Sr2MgZn3In4 in P-4m2, #115; r²SCAN; ⟨q_Bader⟩(Sr) 1.37 e; ⟨q_Bader⟩(Mg) 1.41 e; ⟨q_Bader⟩(Zn) -0.44 e; ⟨q_Bader⟩(In) -0.71 e
Li3LaTe3 in R-3, #148; r²SCAN+rVV10; ⟨q_Bader⟩(Li) 0.88 e; ⟨q_Bader⟩(La) 1.75 e; ⟨q_Bader⟩(Te) -1.46 e
Sr2CaAg3Bi4 in P-4m2, #115; r²SCAN+rVV10; ⟨q_Bader⟩(Sr) 1.45 e; ⟨q_Bader⟩(Ca) 1.34 e; ⟨q_Bader⟩(Ag) -0.37 e; ⟨q_Bader⟩(Bi) -0.78 e
CaIn2Cl6 in C2/c, #15; r²SCAN+rVV10; ⟨q_Bader⟩(Ca) 1.61 e; ⟨q_Bader⟩(In) 1.19 e; ⟨q_Bader⟩(Cl) -0.66 e
ScAsO4·H2O in P-1; r²SCAN; ⟨q_Bader⟩(Sc) 2.20 e; ⟨q_Bader⟩(H) 0.64 e; ⟨q_Bader⟩(As) 2.89 e; ⟨q_Bader⟩(O) -1.27 e
LaNp2O6 in P-1, #2; r²SCAN+U; ⟨q_Bader⟩(La) 2.17 e; ⟨q_Bader⟩(Np) 2.65 e; ⟨q_Bader⟩(O) -1.24 e
Ba2PdPuO6 in R-3, #148; r²SCAN+U; ⟨q_Bader⟩(Ba) 1.59 e; ⟨q_Bader⟩(Pd) 1.47 e; ⟨q_Bader⟩(Pu) 2.38 e; ⟨q_Bader⟩(O) -1.17 e
K7NaZn2O6 in P-1; r²SCAN; ⟨q_Bader⟩(K) 0.80 e; ⟨q_Bader⟩(Na) 0.84 e; ⟨q_Bader⟩(Zn) 1.02 e; ⟨q_Bader⟩(O) -1.41 e
CuHfZrS4 in Imma; r²SCAN; ⟨q_Bader⟩(Cu) 0.60 e; ⟨q_Bader⟩(Hf) 2.14 e; ⟨q_Bader⟩(Zr) 2.04 e; ⟨q_Bader⟩(S) -1.19 e
Tl3ZrBr6 in P21/c, #14; r²SCAN+rVV10; ⟨q_Bader⟩(Tl) 0.69 e; ⟨q_Bader⟩(Zr) 1.92 e; ⟨q_Bader⟩(Br) -0.67 e
Zr2Rh5AlB2 in P4/mbm, #127; r²SCAN; ⟨q_Bader⟩(Zr) 1.75 e; ⟨q_Bader⟩(Rh) -0.97 e; ⟨q_Bader⟩(Al) 1.78 e; ⟨q_Bader⟩(B) -0.21 e
Zr3Fe2In3 in P-62m, #189; r²SCAN; ⟨q_Bader⟩(Zr) 1.26 e; ⟨q_Bader⟩(Fe) -1.03 e; ⟨q_Bader⟩(In) -0.58 e